Computed values

DFT-r2SCAN predicts that Fe3Ga2 (space group C2/m) has a G-modulus of 51 GPa and an elastic modulus of 137 GPa.
DFT-r2SCAN gives Ti2Ir3O10 (space group Cmmm) a bulk modulus B of 270 GPa.
DFT-r2SCAN gives WMnIr2 (space group P4/mmm, tetragonal) a maximum local magnetic moment of 3.59 μB, a μ0M of 0.00 T, a Fermi-level spin polarization magnitude of 0.00 % and an energetic preference for ferromagnetism over the lowest-lying alternative ordering of -312 meV per magnetic atom.
r²SCAN+U gives PbMo3O6(PO4)2 (space group P21/m, monoclinic) a maximum local magnetic moment of 0.40 μB, a μ0M of 0.00 T and an energetic preference for ferromagnetism over the lowest-lying alternative ordering of -54 meV per magnetic atom.
GW (G0W0 from r²SCAN) predicts that Sr3Ge2Sb4 (space group P21/c, monoclinic) (start: r²SCAN) has a calculated VBM–CBM gap of 1.06 eV.
r²SCAN+rVV10 predicts that a (113)-oriented surface of TiCoGa4Al (space group P4/mmm, tetragonal) (spin-paired calculation) has a γ_surf of 1.50 J m-2.
In the lab, Mg2TiO4 (P4122) shows a density of 3.52 g/cm³ (tetragonal). DFT-r2SCAN predicts that tetragonal Mg2TiO4 has a crystal density of 3.55 g/cm³, an energy relative to competing phases of 5 meV atom⁻¹ and a crystal binding energy relative to isolated atoms of 5.94 eV/atom.
DFT-r2SCAN gives HfTi2Nb2C4As (space group R-3m) an atomic volume of 12.2 Å³/atom.
the study of a defect in HSE06 (with r²SCAN's lattice and size correction) predicts that F replacing O (F_O) in Bi2Si2O7 (space group Aea2, orthorhombic) has a dopant donor level below the CBM (HSE06) of 0.96 eV, a HSE06 defect acceptor level above the VBM of 3.55 eV and a HSE06 energy separation between the deepest defect level and the nearest band edge of 0.96 eV.
r²SCAN+U predicts that CrUO4 (space group Pbcn, orthorhombic) has a maximum local magnetic moment of 2.39 μB, a μ0M of 0.63 T and an energetic preference for ferromagnetism over the lowest-lying alternative ordering of 4 meV per magnetic atom.
r²SCAN+U+rVV10 gives a (001)-oriented surface of Mn3H13P7O17 (space group P1, triclinic) a γ_surf of 0.05 J m-2.
DFT-PBEsol predicts that Ti3PtC2 (space group P63/mmc, hexagonal) has an atomic volume of 11.9 Å³/atom.
DFT-r2SCAN gives C15 CaAl2 a net magnetization of 0.00 μ_B/atom.
r²SCAN+U gives Ni3Ga2GeO8 (space group P213, cubic) a bulk modulus B of 207 GPa.
DFT (LDA) predicts that a (101)-oriented surface of Ni7AlP (space group Pmmm, orthorhombic) (spin-paired calculation) has a WF of 4.91 eV.
DFT-HSE06 predicts that Mg12C15H16Br24 (space group P3) has a calculated min. direct gap of 2.92 eV and a calculated SOC-corrected band gap of 2.91 eV.